## Ba2CdGa7 (space group P-4m2)
r2SCAN results
mean atomic volume: 23.0 Å3/atom

## Gd3Al5O12 (space group Ia-3d)
r2SCAN results
remark: the magnetic order is undecided
net magnetization: 0.00 μ_B/atom

## LiNb2O5 (space group P1, triclinic)
r²SCANh results
mean atomic volume: 11.3 Å3/atom

## MgSiAsP (space group Cc, monoclinic)
an optimally tuned hybrid with spin-orbit coupling results
theoretical bandgap energy: 2.05 eV

## V-phase Sc2AlSi2
r²SCAN+rVV10, for the best-conducting or the mean polarisation results
remark: above a zero of ε1 at 0.63 eV that is too damped to count
ħω_p of the lowest plasmon (most conductive polarisation or polarisation average): 16.46 eV

## Pb4SnS5 (space group I4/mmm, tetragonal), (112) face
r2SCAN results
specific surface energy: 0.21 J/m²

## NbPtSi (space group Pnma, orthorhombic)
Eliashberg theory (on r²SCAN's linear response, with PBEsol's spin-orbit correction) results
coherence length ξ of the defect-free superconductor from r2SCAN, with any correction for spin-orbit interaction: 48 nm
λep⟨(ħω)²⟩ in r²SCAN, including any correction for spin–orbit coupling: 225 meV²
ωln: 12.8 meV

## Mg3TeSe2 (space group Cc, monoclinic), (010) face
r2SCAN results
ionization energy: 6.33 eV

## ordered Mg0.2Zn0.8S (space group I-4, tetragonal), temperature: 300
r²SCAN+rVV10 results
c-axis phonon thermal conductivity κph at room temperature (Boltzmann transport equation, r²SCAN meta-GGA): 20.21 W/mK

## BaSrY4O8 (space group Pmc21, orthorhombic)
HSE06 results
remark: without LO-TO splitting
highest Γ-point phonon frequency: 621 cm⁻¹

## Cs2NiO2 (space group I4/mmm, tetragonal)
Boltzmann equation in r²SCAN+U results
mean fractional phonon linewidth ⟨Γ/ω⟩ at room temperature from r²SCAN+U: 11.5 %

## GaP (gallium monophosphide)
strained cells' levels (r²SCAN, without spin-orbit coupling) results
deformation potential constant E1 for electrons: 3.7 eV

## kyanite (Al2SiO5) (space group P-1, triclinic)
r2SCAN results
LTC in the direction of easiest heat flow at room temperature from the phonon Boltzmann equation at the r2SCAN level: 26.70 W/mK
κL(isotopically pure)/κL(natural) − 1 (r2SCAN, 300 K): 0.16 %

## kesterite-type copper zinc tin sulphide
derived from AMSET without the carriers' screening of phonons (r²SCAN's bands fitted to HSE06's, with spin-orbit coupling), and from the phonons' Boltzmann equation (r²SCAN) results
p-type zT_max at 600 K with κ_lat extrapolated from 300 K: 0.394

## Sr2Al6O11 (space group Pnnm, orthorhombic)
r²SCAN0 results
optical dielectric constant: 2.73
frequency of the lowest Γ-point optical mode: 52 cm⁻¹
frequency of the highest optical mode at the Γ point (LO–TO splitting included): 993 cm⁻¹

## NiMn2Te4 (space group Fd-3m, cubic), (111) face
r2SCAN results
workfunction: 5.17 eV